Calculated properties

monoclinic GaNi2Sc4Ge4 (1 1 0) surface (C2/m), 11.4 Å film by DFT-PBEsol -> average nearest-neighbor distance 2.494 angstrom, slab thickness between the outermost nuclei 10.31 angstrom, shortest interatomic distance d_min 2.267 angstrom
orthorhombic InZn3Au4 (Pmma), Al_{In} center, 1 in 4 by DFT-r2SCAN -> density of states N(E) averaged over approximately EF ± 0.4 eV 0.230 states/eV per atom
orthorhombic Sn2PtPd2 (Cmc21) by PET-OMat-S (machine-learned potential) -> E_form -0.50 eV/atom
monoclinic Pd2Co (1 0 0) surface (C2/m), 19.4 Å film by DFT-HSE06 (remark: doubtful: it includes the strain energy of another functional's geometry) -> specific surface energy 1.47 J/m²
trigonal Ga6N2P3As (P3m1), P_{N}^{0} center (site 1 of 2), 36-atom cell, from the pure elements by DFT-PBEsol -> ΔEf -0.94 eV
monoclinic Al5P4Sb (Cm), V_{P}^{0} center (site 3 of 4), 50-atom cell, from the pure elements by MACE-MPA-0 (machine-learned potential) -> ΔEf 3.36 eV
orthorhombic Cd2MgSSe2 (0 1 0) surface (Cmc21), 10.9 Å film by DFT-PBEsol -> specific surface energy 0.39 J/m²
orthorhombic AlGaSb2 (C222), Ga_{i}^{0} center, 24-atom cell, from the pure elements by r²SCAN+D4 (remark: doubtful: it includes the strain energy of another functional's geometry) -> ΔEf 2.04 eV
TlNi3O6 (C2/m), (010) surface, 16.9 Å film by BEEF-vdW -> work function 5.75 eV
tetragonal NiK2Cl4 (0 0 1) surface (I4/mmm), 15.0 Å film by PBEsol+DMFT -> calculated VBM–CBM gap 4.71 eV
monoclinic InAl3Cu2Au2Te8 (C2) by DFT (LDA) (remark: doubtful: it includes the strain energy of another functional's geometry) -> ΔH_mix relative to AuCuIn2Te4 (I-4) and AuCuAl2Te4 (I-4) 5.434 meV per atom
monoclinic Pt8YLa3 (Cm), Ca_{La} center (next to 4 La and 12 Pt), 1 in 9 by DFT-PBEsol -> substitution energy 0.30 eV